Within r2SCAN+D3(BJ)-ATM, kesterite-type Cu₂ZnGeTe₄ (remark: doubtful: the gap is so narrow that the bands may be crossed or inverted) is found to have a computed minimum vertical band gap of 0.225 eV.

SrYSi₄ in I-4m2, no. 119 (constrained to the SrYAl₄ lattice) was studied in DFT-HSE06, where its min. optical phonon freq. at Γ (imag. as negative) equals 74.16 cm⁻¹.

Mo₂WAl in Fm-3m, no. 225 was studied in EAM (force field), where its incompressibility equals 189 GPa.

Within PET-OMat-S (machine-learned potential), VNi6Cd in P4/mmm is found to have a G_Hill of 76.96 GPa, a VRH Young's modulus of 201.3 GPa, an elastic constant C11 of 244.5 GPa, an elastic constant C12 of 145.9 GPa, an elastic constant C13 of 138.2 GPa and an elastic constant C33 of 238.9 GPa.

Zn₃S₂Te in I-4m2, no. 119 (+3.6% isotropic strain within the (001) plane) was studied in r2SCANh, where its computed minimum vertical band gap equals 2.278 eV.

CaSb₂SnO₆ in R3, no. 146 (under +0.75% shear between [1-100] and [0001]) was studied in DFT-PBEsol, where its min. optical phonon freq. at Γ (imag. as negative) equals 65.45 cm⁻¹, its average ε_∞ equals 4.484 and its directionally averaged long-wavelength refractive index equals 2.118.

rocksalt titanium carbide in Fm-3m, no. 225 was studied in TPSS, where its DOS near E_F (about ±0.2 eV) equals 0.146 states/eV per atom.

Within PET-OMat-S (machine-learned potential), Mo3Ir in Pm-3n (+2% uniaxial strain along [111]) is found to have a strain energy of 3.500 meV per atom and a uniaxial stress (tension positive) of 3.555 GPa.

Within DFT-r2SCAN, YAgSe₂ in C2/m, no. 12 is found to have a unit-cell parameter a of 15.57 Å, a length of lattice vector b of 4.190 Å, a c of 7.217 Å, a density of 5.612 g/cm^3, a mean NN distance of 2.701 Å and a conventional unit-cell parameter β of 116.9 deg. In experiments on YAgSe2 (orthorhombic, AgErSe2 type, P212121), the density is 5.79 g/cm³ (X-ray density).

Within DFT-PBEsol, AlBP2 in Pmc21 is found to have a formation energy of -0.30 eV per atom.

Ta₃NbC₂N₂ in Pmm2, no. 25 was studied in DFT (LDA) (remark: doubtful: it includes the strain energy of another functional's geometry), where its formation energy equals -1.04 eV per atom.

YAg₂In in Fm-3m, no. 225 was studied in LDA (VWN), where its DOS near E_F (about ±0.2 eV) equals 0.364 states/eV per atom and its Fermi-surface average of v_F equals 7.250 10⁵ m/s.

Within WC, MnRuSn₄ in I422, no. 97 is found to have a net magnetic moment μ of 0.49 μB per atom.

Within DFT-PBEsol, Pb₂Sn₂Te₃Se in Cm, no. 8 is found to have a G_Hill of 29.11 GPa, a VRH Young's modulus of 72.48 GPa, a largest normal-mode wavenumber at the simulation cell's Brillouin-zone center of 118.5 cm⁻¹, a VRH Poisson's ratio of 0.245, a polycrystalline P-wave velocity of 3.397 km s⁻¹ and a v_t (polycrystal) of 1.974 km s⁻¹.

La2Hf2O7 in C2/m was studied in DFT-PBEsol (remark: without LO-TO splitting), where its highest Γ-point phonon frequency equals 799 cm⁻¹. When La2Hf2O7 (pyrochlore, Fd-3m) is measured, the highest zone-centre phonon is 755 cm⁻¹ (powder, highest Raman-active mode, F2g, Raman spectroscopy).

Within DFT-PBEsol, InAl₃P₃As in P3m1, no. 156 is found to have a formation energy of -0.43 eV per atom.

TlPbTeCl in R3m was studied in PET-OMAD-S (machine-learned potential), where its incompressibility equals 28 GPa.

Within r2SCAN+rVV10, Hf₂ZrTi₃Nb₃Pd₃ in Cmm2, no. 35 is found to have a volume per atom of 17.5 Å3/atom.

Within DFT-r2SCAN, Ba₅In in P4/mmm, no. 123 (-2.4% isotropic strain within the (100) plane) is found to have a volume per atom of 55.2 Å3/atom.

In₂Ga₂AlAs₂Sb₃ in Cm, no. 8 was studied in MACE-MPA-0+D3(BJ) (machine-learned potential), where its polycrystalline P-wave velocity equals 3.993 km s⁻¹, its v_t (polycrystal) equals 2.084 km s⁻¹ and its Debye temperature from elastic constants equals 227.5 K.

Within PET-OMat-S (machine-learned potential), YFeSi in P4/nmm, no. 129 is found to have a formation energy of -0.64 eV per atom.

Within HISS+SOC, lanthanum silver oxysulfide (LaAgOS) in Cmme, no. 67 (constrained to the LaAuOS lattice) is found to have a computed band gap E_g of 2.84 eV.

L12 Ni₃Co was studied in DFT-PBEsol, where its formation energy equals 0.01 eV per atom.

Within DFT-PBEsol, KGaSn in P63/mmc is found to have a formation energy of -0.20 eV per atom.

Within DFT-HSE06, hafnium monoboride (HfB) in Cmcm, no. 63 (remark: doubtful: it includes the strain energy of another functional's geometry) is found to have a formation energy of -0.80 eV per atom. When HfB (phase not stated) is measured, the formation enthalpy is -47 kcal/mol (298 K).

Ba₂Ag in I4/mmm, no. 139 was studied in DFT-HSE06, where its formation energy equals -0.16 eV per atom.

Within rVV10, Cd₂Cl₃Br in Pmm2, no. 25 is found to have an incompressibility of 24 GPa.

Cd₂SSe in R3m, no. 160 was studied in DFT-PBEsol, where its min. optical phonon freq. at Γ (imag. as negative) equals 36.92 cm⁻¹, its directionally averaged lattice thermal conductivity κ_L at room temperature equals 8.905 W m-1 K-1, its basal-plane (⊥ c) lattice thermal conductivity at room temperature equals 8.261 W m-1 K-1, its lattice thermal conductivity in the c direction at room temperature equals 10.19 W m-1 K-1 and its directionally averaged lattice thermal conductivity at room temperature without isotope scattering equals 9.182 W m-1 K-1.

In₄GeSb₂S in I-42m, no. 121 was studied in DFT-HSE06 (remark: doubtful: the gap is so narrow that the bands may be inverted), where its hole effective mass (harmonic mean over directions) equals 0.069 m_0.

Within DFT-r2SCAN, Sc4InN5 in I4/m is found to have an elastic constant C13 of 123.0 GPa, an elastic constant C33 of 374.3 GPa, an elastic constant C44 of 163.2 GPa, a VRH Poisson's ratio of 0.214, a polycrystalline P-wave velocity of 8.793 km s⁻¹ and a v_t (polycrystal) of 5.303 km s⁻¹.

Within DFT-PBEsol, Rh₂PdZn₃ in P4/mmm, no. 123 is found to have an incompressibility of 189 GPa.

hafnium ditelluride (HfTe₂) in P6₃mc, no. 186 was studied in rev-vdW-DF2, where its DOS near E_F (about ±0.2 eV) equals 0.227 states/eV per atom.